Computed values

## face-centered cubic lithium metal, (001) slab, 6.5 Å film
PET-OMat-S (machine-learned potential) results
specific surface energy: 0.43 J/m2

## BaPbS2 (R-3m), (11-20) slab, 4.3 Å film
DFT-PBE results
remark: doubtful: it includes the strain energy of another functional's geometry
specific surface energy: 0.35 J/m2

## Mg5Ge (R32), (10-10) slab, 9.4 Å film
DFT-PBE results
specific surface energy: 0.53 J/m2

## TiNbSi2 (Cmmm), (010) slab, 4.5 Å film
DFT-PBEsol results
specific surface energy: 1.36 J/m2